Computed values

compound & case & method & remark & energy of mixing from InGaSSe and InAlSSe as such sheets [meV/atom] \\
\hline
In3AlGa2S3Se3 & sheet & PET-MAD-S 1.6 (machine-learned potential) & doubtful: the cell and its end members may not have kept one structure & -3.019 \\
Al2 Ga1 In3 S3 Se3 & sheet & DFT-r2SCAN & doubtful: the cell and its end members may not have kept one structure & -3.306 \\